Simulation summary

compound	space group	case	method	work function [eV]	experimental value
Hf2TaC3	Immm	(001) facet	r2SCAN meta-GGA	3.48	-
Sc2AsP	P4/nmm	(001) facet	r2SCAN meta-GGA	4.46	-
Gd3ZnO	Pm-3m	(310) facet	r2SCAN+rVV10	3.04	-
Mg2Zn	P-3	(11-24) facet	r2SCAN meta-GGA	3.88	-
HfPt5Al	P4/mmm	(112) facet	r2SCAN meta-GGA	5.11	-
niobium diboride (NbB2)	C2/m	(001) facet	r2SCAN meta-GGA	6.35	NbB2 (P6/mmm): work function 3.65 eV (probably effective work function, type uncertain, thermionic emission)
BiSn5Se6	P21/m	(100) facet	optB86b-vdW	3.94	-
Nb2Ni5Cu	P4/mmm	(113) facet, without spin polarization	r2SCAN meta-GGA	4.57	-